Simulation summary

1. Ru substituting for Al at the metastable form of the coincidence interface of RuAl(110) with O-terminated α-quartz SiO2(0001), substituting on the most open Al site, one antisite atom per 1.26 nm², matched at 10:6 surface cells, rotated by 0°, SiO2 strained by 1.1% and -1%: r2SCAN (remark: not checked against measurements; an idealized interface, with no sites tried inside the SiO2; the partner has distorted; the clean interface may be only metastable; the host has moments that may be an artifact; the interface was relaxed in a higher electronic state) segregation energy relative to a substitutional site in bulk RuAl (negative = favorable segregation) 0.35 eV
2. Cu substituting for Al at the Σ3 (112)[1-10] symmetric tilt grain boundary in CsCl-type RuAl, substituting for Al 1.4 Å from the boundary plane, one solute atom per 0.87 nm²: r2SCAN (remark: not checked against measurements; a lower, rearranged form isn't counted; the host has moments that may be an artifact) segregation energy relative to a substitutional site in bulk RuAl (negative = favorable segregation) -0.35 eV
3. Ru substituting for Al at the coincidence interface of RuAl(110) with Ti-terminated TiN(111), antisite coverage of 1 per 1.64 nm², lattice matching 13:21 (surface cells), θ = 11.3°, ε(TiN) = 1.7%, -1.2%: RPBE (remark: not checked against measurements; an idealized interface, with no sites tried inside the TiN) lowest segregation energy, referenced to a substitutional site in bulk RuAl (negative values favour segregation) -0.61 eV